{"formula": "the reaction CH3OH* → CH2OH* + H* on Ir(111) precovered with 1.9 acac per nm²", "case": "1.61 nm² cell, acac: acetylacetonate", "xc": "RPBE//rev-vdW-DF2", "remark": "any barrier to entering the layer is left out", "energy of the transition state relative to the gas-phase reactant [eV]": 0.68}
{"formula": "reaction Mo(PhMe)2* → Mo(cyclo[C(CH2)CHCHCHCHCH])(PhMe)* + H* on Mo(110) precovered with 9.1 O per nm²", "case": "1.75 nm² cell", "xc": "r2SCAN+rVV10//rev-vdW-DF2", "remark": "the same calculation in rev-vdW-DF2 missed its lab check on clean surfaces' barriers; the barrier may be too high, as the path starts above the reactants' lowest state; the layer rearranges into a higher form than its reference, and a lower one may exist; any barrier to entering the layer is left out", "energy of the transition state relative to the gas-phase reactant [eV]": -0.65}